Simulation summary

compound, system, theory, remark, result
otherwise Cl-covered Si(001)-2×1, "reaction B2H6(g) → BH3* + BH3(g) (dissociative adsorption) at the two atoms of one dimer (bare Si and bare Si), 2.36 nm² cell", r²SCAN+rVV10, the saddle covers only part of the step, "transition-state interatomic distance of the B–Si bond made in the reaction 2.35 angstrom; R(B-B) in the transition-state geometry, bond broken 1.81 angstrom; transition-state interatomic distance of the B–H bond broken in the reaction, smaller of two values 1.33 angstrom; TS bond length of the longer of the two B–H bonds that are cleaved 1.56 angstrom; lower bound on ν_imag at the transition state 249 1/cm"
clean Si₀.₂₅Ge₀.₇₅(001) 2x1, "reaction BH3(g) → BH2* + H* (dissociative adsorption) at the two atoms of one dimer (bare Si and bare Si), periodic surface cell, 2.51 nm²", r²SCAN+rVV10, one random arrangement of the alloy, transition-state interatomic distance of the B–Si bond made in the reaction 1.96 angstrom; transition-state interatomic distance of the H–Si bond made in the reaction 1.52 angstrom; d(B–H) at the TS (bond cleaved) 1.97 angstrom; lower bound on ν_imag at the transition state 255 1/cm